Computed values

Crystal  Symmetry  System  Method  Remark  Result
LaAuZnBi<sub>2</sub>  P3m1, no. 156  -  r2SCAN  doubtful: the average over energy may be far from the value at the Fermi level itself, and can even change the other way  density of states within about 0.2 eV of the Fermi level 0.045 states/eV per atom
Ba4Co4SiGe3  I4mm  -  PBEsol  -  density of states within about 0.4 eV of the Fermi level 0.781 states/eV per atom
Hf<sub>2</sub>AuAs<sub>4</sub>  P-4m2, no. 115  -  r2SCAN  -  density 10.52 g/cm³; mean distance to the nearest neighbour 2.666 Å; lattice constant a 3.743 Å; lattice constant c 9.617 Å; mean distance from the Au site to its 4 nearest neighbours 2.591 Å
Fe2NiSn3  Cmmm  -  r2SCAN  -  volume 18.1 Å³ per atom
FeNi<sub>3</sub>  I4/mmm, no. 139  in the FePd<sub>3</sub> lattice  HSEsol  -  computed band gap 0.00 eV
Hf<sub>4</sub>SnS<sub>6</sub>Se<sub>4</sub>  P3m1, no. 156  pressurized to 0.5 GPa  GLLB-SC  -  mean electron mass 0.55 electron masses
NaRhS<sub>2</sub>  P-3m1, no. 164  -  WC  doubtful: it includes the strain energy of another functional's geometry  energy of formation -0.81 eV per atom
molybdenum(IV) selenide  Pa-3, no. 205  -  r2SCAN+SOC  -  density of states within about 0.4 eV of the Fermi level 0.173 states/eV per atom; largest spin moment on one atom 2.079 μB; largest orbital moment on one atom, in size 0.017 μB